Simulation summary

| Compound | Symmetry | System | Method | Result |
|---|---|---|---|---|
| ordered Ga₁.₅Al₀.₅O₃ | P1̄, no. 2 | - | r2SCAN | formation energy from the elements -2.39 eV/atom |
| CdBeSe₂ | Pna2₁, no. 33 | - | r2SCAN | density ρ 5.22 g/cc; energy above the convex hull of competing phases 25 meV atom⁻¹; crystal binding energy relative to isolated atoms 3.31 eV/atom |
| Er3Ni6Sn5 | Immm | (012) surface, no spin | r2SCAN | surface energy σ 1.12 J/m^2 |
| Y4ThAs5 | I4/m | - | phonons alone in r2SCAN, at 300 K | electron MFP at room temperature from r²SCAN 17.2 nm |